Ga4AlAs5 in Imm2 / optB88-vdW / computed band gap 0.26 eV [expt.: Al0.2Ga0.8As (alloy, F-43m): band gap = 1.7 eV (film, host layers of quantum well solar cell)]
HfSnS3Se, isolated sheet / DFT-PBEsol / computed band gap 0.00 eV